Simulation summary

According to WC, tetragonal CoNi₂Ga in P4/mmm (uniaxially strained by -2% along [001]) has a magnetic moment per atom of 0.48 μB/atom.

According to vdW-DF-cx, cubic ZnRh₂In in Fm-3m has a lowest q = 0 optical phonon frequency ν_opt (minus sign if imaginary) of 169.0 1/cm.

At the hybrid DFT (HSE06) level, trigonal Y₂O₂Se in P-3m1 shows a calculated electronic band gap of 3.22 eV.

At the DFT (PBEsol) level, tetragonal Th₄N₄Br₃Cl in I4mm shows a formation energy per atom of -2.12 eV atom⁻¹.

According to hybrid DFT (HSE06), Nb₂GaC MAX phase (+2.4% (11-20) biaxial strain) has an atomic volume of 14.8 Å^3/atom.

According to DFT (PBEsol), Ni5In in P-62m (on the lattice of Cu5In) has a near-Fermi-level density of states (DOS, window half-width ≈ 0.2 eV) of 1.436 states/eV per atom, a spin polarisation of the electronic states near the Fermi level of -59.58 % and a maximum atom-resolved spin moment of 0.471 μB.

At the RPA@r2SCAN level, trigonal Zr₂TiNbN₄ in P3m1 shows a formation energy per atom of -1.56 eV atom⁻¹.

According to DFT-LDA, kesterite Ag₂ZnSnTe₄ (+0.75% (001) biaxial strain) has a lowest q = 0 optical phonon frequency ν_opt (minus sign if imaginary) of 32.12 1/cm.

At the PET-MAD-S 1.6 (machine-learned potential) level, Ta3Ti5 in P4/mmm shows a lowest q = 0 optical phonon frequency ν_opt (minus sign if imaginary) of 50.91 1/cm.

According to MS-PBEl, hexagonal TiIrAl in P-62m has a formation energy per atom of -0.90 eV atom⁻¹.

According to DFT (r2SCAN), Mg2GeSe4 in Fd-3m (at 3 GPa) (remark: without LO-TO splitting) has a highest optical phonon frequency at Γ of 341 1/cm.

According to mBJ, greenockite (CdS) (+1.5% (0001) biaxial strain) has a calculated electronic band gap of 2.65 eV. Experiment gives unstrained CdS (wurtzite, P63mc) a band gap of 2.5 eV.

According to DFT (PBEsol), orthorhombic MnIrPtAu in Pmmm has a formation energy per atom of 0.00 eV atom⁻¹.

According to DFT (PBEsol), rhombohedral Bi₄Se₃ in R-3m has a modulus of rigidity (Hill average) of 20.88 GPa, a VRH-averaged elastic modulus E of 53.82 GPa, a C11 of 79.87 GPa, a C12 of 31.50 GPa, a C13 of 31.02 GPa and a C33 of 47.88 GPa.

At the hybrid DFT (HSE06) level, Ir2ZnSi in P4/mmm shows a calculated electronic band gap of 0.00 eV.

According to DD-r2SCANH, HgSnF6 in R-3 has a calculated electronic band gap of 7.36 eV.

At the BEEF-vdW level, tetragonal HfZrN₂O in I4mm shows a formation energy per atom of -2.17 eV atom⁻¹.

At the TM level, ZnAl2B6 in P6/mmm shows an atomic volume of 8.5 Å^3/atom.

At the MACE-MPA-0 (machine-learned potential) level, tetragonal Mg₃Sc₄Al in P4/mmm shows a modulus of rigidity (Hill average) of 32.29 GPa, a VRH-averaged elastic modulus E of 81.39 GPa, a C11 of 78.36 GPa, a C12 of 47.09 GPa, a C13 of 48.50 GPa and a C33 of 66.31 GPa.

According to PET-OMat-S (machine-learned potential), tetragonal Y₃Ru₂Ga in P4/mmm has a modulus of rigidity (Hill average) of 36.78 GPa, a VRH-averaged elastic modulus E of 96.77 GPa, a C11 of 151.0 GPa, a C12 of 65.43 GPa, a C13 of 59.07 GPa and a C33 of 123.1 GPa.

At the GFN1-xTB (tight binding) level, Pt7Te in Fm-3m shows an atomic volume of 17.3 Å^3/atom.

According to DFT (PBEsol), rhombohedral Ta₂W₄Mo in R-3m (remark: without LO-TO splitting) has a highest optical phonon frequency at Γ of 238 1/cm.

According to r2SCAN-L, trigonal HfMo₃C₂N₂ in P3m1 (remark: doubtful: it includes the strain energy of another functional's geometry) has a formation energy per atom of -0.42 eV atom⁻¹.

At the vdW-DF-cx level, tetragonal Sc₂TeSe₃ in P-4m2 shows a calculated electronic band gap of 0.00 eV.

According to PET-OMAD-S (machine-learned potential), hexagonal TaRuC in P-62m has a bulk modulus of 327 GPa.

At the DFT-LDA level, trigonal SnGe₂ in P-3m1 ((0001) in-plane biaxial strain of +1%, no out-of-plane cell relaxation) shows a near-Fermi-level density of states (DOS, window half-width ≈ 0.2 eV) of 0.045 states/eV per atom, a strain energy per atom of 2.409 meV/atom and a mean biaxial stress (tension positive) of 1.446 GPa.

According to PET-MAD-S 1.6 (machine-learned potential), chalcopyrite CuGaSe₂ has an isotropic average of the lattice thermal conductivity tensor at 300 K of 6.295 W/m·K, a phonon thermal conductivity perpendicular to the c-axis at 300 K of 6.125 W/m·K, a κL along the c axis at 300 K of 6.633 W/m·K and a lattice thermal conductivity (κxx + κyy + κzz)/3 at 300 K with one isotope per element of 6.338 W/m·K.

According to DFT (r2SCAN), tetragonal Li₂GeMoN₄ in I-4 ((001) in-plane biaxial strain of +2%, no out-of-plane cell relaxation) has a calculated minimum direct band gap of 1.956 eV.

According to DFT (PBEsol), CsKH2 in R3m has a calculated electronic band gap of 2.50 eV.

At the DFT (r2SCAN) level, tetragonal Ga₂Te₃ in I4₁md (-1.5% (001) biaxial strain) shows an atomic volume of 34.9 Å^3/atom.

According to DFT-LDA, monoclinic K₂ZnZrS₄ in P2/m has a vt (polycrystal) of 2.674 km/s and a ΘD (elastic) of 320.8 K.

At the RPA@r2SCAN level, rhombohedral BaTaN₂ in R-3m shows a formation energy per atom of -0.95 eV atom⁻¹.